DFT results

[PBE] LaRhGe3 (I4mm), (100)-oriented surface, 8.9 Å thick film (remark: doubtful): N(E) within ~0.2 eV of E_F = 0.475 states/eV per atom
[AM05] CoFe (P21/m), (010)-oriented surface, 11.8 Å thick film: N(E) within ~0.2 eV of E_F = 0.998 states/eV per atom, near-E_F spin polarization = -67.45 %, highest spin moment of any atom = 2.773 μB
[r2SCAN+D3(BJ)] BaCu2As2 (I4/mmm), (100)-oriented surface, 10.5 Å thick film: N(E) within ~0.2 eV of E_F = 0.523 states/eV per atom
[PBE] fct CoPt, (110)-oriented surface, 9.5 Å thick film: N(E) within ~0.2 eV of E_F = 1.390 states/eV per atom, near-E_F spin polarization = -69.22 %, highest spin moment of any atom = 2.087 μB
[PBE] YPd2Sb2 (P4/nmm), (100)-oriented surface, 6.7 Å thick film: N(E) within ~0.2 eV of E_F = 0.400 states/eV per atom
[LDA] SnGe (P-6m2), (0001)-oriented surface, H-terminated 21.1 Å slab: N(E) within ~0.2 eV of E_F = 0.025 states/eV per atom
[PBEsol] W3Mo4 (C2/m), (110)-oriented surface, 12.9 Å thick film: N(E) within ~0.2 eV of E_F = 0.727 states/eV per atom
[WC+SOC] alpha-MoSi2: N(E) within ~0.2 eV of E_F = 0.087 states/eV per atom
[PBE] CuBi2 (I4/mcm): N(E) within ~0.2 eV of E_F = 0.505 states/eV per atom
[LDA] Re3N (P-6m2), (11-20)-oriented surface, 5.6 Å thick film: N(E) within ~0.2 eV of E_F = 0.651 states/eV per atom
[optB88-vdW] VPBr (P3m1), sheet, 1 layer: N(E) within ~0.2 eV of E_F = 0.866 states/eV per atom, near-E_F spin polarization = 99.96 %, highest spin moment of any atom = 1.029 μB
[PBE+D3] TlAuP2 (R3m): N(E) within ~0.2 eV of E_F = 0.606 states/eV per atom, mean magnitude of the group velocity on the Fermi surface = 5.914 10⁵ m/s
[PBEsol] rock salt SnAs, (110)-oriented surface, 6.1 Å thick film (remark: doubtful): N(E) within ~0.2 eV of E_F = 0.698 states/eV per atom
[LDA] CoNiAs2 (Pnnm), (010)-oriented surface, 12.5 Å thick film: N(E) within ~0.2 eV of E_F = 0.619 states/eV per atom
[LDA] BeTiB (P-6m2), (11-20)-oriented surface, 4.9 Å thick film: N(E) within ~0.2 eV of E_F = 0.699 states/eV per atom
[r2SCAN] TaMoSe4 (C2/m), sheet, 3 layers: N(E) within ~0.2 eV of E_F = 0.538 states/eV per atom